Computed values

At the PBEsol+DMFT level, CoN (cobalt nitride) (F-43m, No. 216) (-4.5% [110] uniaxial strain) shows a largest paramagnetic-state d-shell local moment at long times of 0.274 μB, a maximum equal-time d-shell moment of 1.633 μB and a mass enhancement factor of 1.443.